DFT results

* B1 Cu2 In1 Te4 [I$\bar{4}$, no. 82]: r²SCAN ΔH$_f$ -0.1 eV per atom
* Ga2Sc4N3P3 [P3m1]: PET-MAD-S 1.6 (machine-learned potential) ΔH$_f$ -1.1 eV per atom